Si (space group Fd3̄m), ordered alloy with Te substituting for 1 of 16 Si atoms, neutral Si15Te cell of symmetry F-43m, in shear on (111) along [11-2], other stresses relaxed
functional: r2SCAN
distance between the Si-Si neighbours that the load stretches most (at 14% shear strain): 2.354 Å
distance between the Si-Si neighbours that the load stretches most (at 17.5% shear strain): 2.364 Å
distance between the Si-Si neighbours that the load stretches most (at 21% shear strain): 2.373 Å
distance between the Si-Si neighbours that the load stretches most (at 24.5% shear strain): 2.384 Å
distance between the Si-Si neighbours that the load stretches most (at 28% shear strain): 2.395 Å
distance between the Si-Si neighbours that the load stretches most (at 31.5% shear strain): 2.405 Å

CoSi₂ (space group Fm3̄m), fluorite-type structure, under a constant hydrostatic tension of 2 GPa, in tension along [111], other stresses relaxed, stress and strain counted from the hydrostatic state
functional: r2SCAN
remark: the structure may change to another form before the highest stress; past the first instability in r2SCAN
distance between the Si-Si neighbours that the load stretches most (at 25% tensile strain): 3.148 Å
distance between the Si-Si neighbours that the load stretches most (at 27.5% tensile strain): 3.186 Å
distance between the Si-Si neighbours that the load stretches most (at 30% tensile strain): 3.226 Å
distance between the Si-Si neighbours that the load stretches most (at 32.5% tensile strain): 3.270 Å
distance between the Si-Si neighbours that the load stretches most (at 35% tensile strain): 3.313 Å
distance between the Si-Si neighbours that the load stretches most (at 37.5% tensile strain): 3.348 Å